{"compound": "HfCp(NMe2)3 adsorbed on α-cristobalite SiO2(101) with 4.9 single silanols per nm²", "system": "coverage 0.61 × 10¹⁴ cm⁻², molecular state", "method": "rev-vdW-DF2//r2SCAN+rVV10", "remark": "the same calculation in r2SCAN+rVV10 missed its lab check", "ΔE_ads (negative means binding) [eV]": -1.00}